CrAsSiO (Pmma, orthorhombic) by PBEsol+SOC -> average DOS within approximately ±0.2 eV of the Fermi level 0.438 states/eV per atom, largest atomic spin magnetic moment 2.336 Bohr magnetons, maximum on-site orbital magnetic moment (absolute value) 0.012 Bohr magnetons
RhCu2 (Cmcm), on the lattice of NiCu2 by r²SCAN-L -> average DOS within approximately ±0.2 eV of the Fermi level 0.998 states/eV per atom
TaGe (Immm, orthorhombic) by MVS -> average DOS within approximately ±0.2 eV of the Fermi level 0.198 states/eV per atom, average Fermi velocity 4.602 10⁵ m/s
CaAl2Sb (P4/mmm), on the lattice of CaIn2Sb by DFT (PBEsol) -> average DOS within approximately ±0.2 eV of the Fermi level 0.491 states/eV per atom
VPd2Au (P4/mmm) by MS-B86bl -> average DOS within approximately ±0.2 eV of the Fermi level 0.851 states/eV per atom, average Fermi velocity 4.299 10⁵ m/s
Ti2W2Co2NiPt (Cmmm, orthorhombic), (001) biaxial strain, ε = -0.5% by DFT (r2SCAN) -> average DOS within approximately ±0.2 eV of the Fermi level 0.890 states/eV per atom, strain energy 0.599 meV atom⁻¹, mean in-plane stress (negative in compression) -1.340 GPa
Au2InBi2 (P6_3/mmc, hexagonal), under 8 GPa pressure by BLYP -> average DOS within approximately ±0.2 eV of the Fermi level 0.331 states/eV per atom
Ti2CrIr2NiGa2 (P-4m2, tetragonal) by DFT (PBEsol) -> average DOS within approximately ±0.2 eV of the Fermi level 0.549 states/eV per atom, spin polarization P close to the Fermi level -27.08 %, largest atomic spin magnetic moment 1.426 Bohr magnetons, magneto-crystalline anisotropy energy per atom (positive values indicate an easy axis) -0.061 meV atom⁻¹, magneto-crystalline anisotropy energy (MAE) per volume (positive values favour an easy axis) -0.729 MJ/m³, element-resolved orbital moment for the most magnetic element 0.033 Bohr magnetons
Ni5PtAl2 (I4/mmm) by DFT (r2SCAN) -> average DOS within approximately ±0.2 eV of the Fermi level 0.517 states/eV per atom, spin polarization P close to the Fermi level -60.43 %, largest atomic spin magnetic moment 0.444 Bohr magnetons
In2AsAl2P5 (I-4m2, tetragonal) by DFT (r2SCAN) -> average DOS within approximately ±0.2 eV of the Fermi level 0.089 states/eV per atom
Ti5Mo4 (P-3m1) by LDA+SOC -> average DOS within approximately ±0.2 eV of the Fermi level 1.204 states/eV per atom
NiRhPdGa (F-43m, cubic), (001) biaxial strain, ε = +1% by DFT (PBEsol) -> average DOS within approximately ±0.2 eV of the Fermi level 1.144 states/eV per atom, average Fermi velocity 1.700 10⁵ m/s, spin polarization P close to the Fermi level -61.85 %, largest atomic spin magnetic moment 0.547 Bohr magnetons, magneto-crystalline anisotropy energy per atom (positive values indicate an easy axis) -0.008 meV atom⁻¹, magneto-crystalline anisotropy energy (MAE) per volume (positive values favour an easy axis) -0.102 MJ/m³
TaAg8 (I4/mmm, tetragonal) by vdW-DF-cx -> average DOS within approximately ±0.2 eV of the Fermi level 0.616 states/eV per atom
AuZn2Pb (P4/mmm, tetragonal), in the AuZn2Ga lattice by DFT (r2SCAN) -> average DOS within approximately ±0.2 eV of the Fermi level 0.286 states/eV per atom, average Fermi velocity 10.95 10⁵ m/s
UNi2In (Fm-3m, cubic), (001) biaxial strain, ε = +3.6% by hybrid DFT (HSE06) (remark: doubtful: the cells may be in different spin or electronic states, so their differences needn't come from the stated change) -> average DOS within approximately ±0.2 eV of the Fermi level 0.860 states/eV per atom, average Fermi velocity 2.864 10⁵ m/s, strain energy -6.734 meV atom⁻¹, mean in-plane stress (negative in compression) 4.241 GPa
HfCo5 (Cmmm, orthorhombic) by HSEsol -> average DOS within approximately ±0.2 eV of the Fermi level 0.360 states/eV per atom, spin polarization P close to the Fermi level -55.81 %, largest atomic spin magnetic moment 1.878 Bohr magnetons